DFT results

Task: estimate the r²SCAN+U result for double perovskite La₂CoPtO₆.
Answer: average on-site IFC (La) 175 N/m, average on-site IFC (Co) 176 N/m, average on-site IFC (Pt) 630 N/m and average on-site IFC (O) 170 N/m

Task: estimate the r2SCAN result for tetragonal lanthanum oxyfluoride (space group P4/nmm, no. 129) (600 K).
Answer: median phonon MFP for thermal transport 5.6 nm, median group speed of heat-conducting phonon modes 2.8 km s⁻¹ and median τ of heat-carrying phonons 2.1 ps

Q: What does r2SCAN give for cubic Yb₄Mg₄Fe₃H₂₂ (space group P4̄3m, no. 215) (remark: has imaginary modes)?
A: The largest imaginary phonon frequency is -60 1/cm.

Task: estimate the r2SCAN result for monoclinic Ba₂Mg₃H₁₀ (space group C2/m, no. 12) (600 K).
Answer: lattice thermal conductivity along the a axis within a single 100 nm grain 1.7 W/m·K, b-axis κph within one 100 nm crystallite 2.5 W/m·K and grain-interior phonon thermal conductivity parallel to c at 100 nm grain size 1.5 W/m·K